Simulation summary

r2SCAN+D3(BJ) gives triclinic C4H6Cl10Si4 (space group P-1) (under an applied pressure of 4 GPa) an effective mass of electrons of 1.34 m0.

MACE-MPA-0 (machine-learned potential) gives rhombohedral Ta3TiC3Si (space group R3m) a C44 of 44.93 GPa, a polycrystalline Poisson's ratio ν (Hill average) of 0.339, a polycrystalline longitudinal sound velocity of 5.290 km s⁻¹, a transverse acoustic velocity v_T in polycrystalline form of 2.609 km s⁻¹ and a θ_D from elastic constants of 377.4 K.